Calculated properties

Q: What does DFT (LDA) give for monoclinic BaNd2O10Ti3 (P21/m) (remark: it relaxed far from the starting structure; of the electrons alone, at long wavelengths)?
A: The RI is 2.33 and the birefringence is 0.103.

Task: estimate the BLYP result for huebnerite MnO4W (remark: of the electrons alone, at long wavelengths).
Answer: RI 2.71 and birefringence 0.370
Experiment gives it a refractive index of 2.22 (huebnerite, at 589 nm) and a size of the birefringence of 0.13 (hübnerite, single crystal, at 589 nm).

Q: What does r²SCAN+D3 give for alpha-Al2O3 (remark: of the electrons alone, at long wavelengths)?
A: The RI is 1.75 and the birefringence is 0.00898.
Experimentally, Al2O3 (R-3c) has a refractive index of 1.768 (sapphire, single crystal, at 589.29 nm, 298 K) and a size of the birefringence of 0.008 (corundum, ruby and sapphire varieties).

Task: estimate the PBE+U result for ZnMoO4 (P-1) (remark: of the electrons alone, at long wavelengths).
Answer: RI 1.90 and birefringence 0.0849

Task: estimate the revPBE result for trigonal Mn4Nb2O9 (P-3c1) (remark: of the electrons alone, at long wavelengths).
Answer: RI 2.63 and birefringence 0.144

Q: What does r²SCAN0 give for X2-Y2SiO5 (C2/c) (remark: of the electrons alone, at long wavelengths)?
A: The RI is 1.75 and the birefringence is 0.0218.
As measured, it has a refractive index of 1.8 (at 420 nm, at emission peak wavelength).

Q: What does DFT-PBEsol give for carobbiite (FK) (on the r2SCAN structure) (remark: on the structure from r²SCAN, of the electrons alone, at long wavelengths)?
A: The RI is 1.42 and the birefringence is 0.000.
Experimentally, it has a refractive index of 1.362 (rock-salt, at 589 nm, natural crystals).

Task: estimate the r²SCAN+U with independent particles and r²SCAN+U's gap, at 589 nm result for alpha-FeLiO4P (on the r2SCAN+U structure).
Answer: RI 1.76 and birefringence 0.0120
In experiments on it, the refractive index is 1.7 (triphylite, at 589 nm, greatest principal value) and the size of the birefringence is 0.008 (triphylite).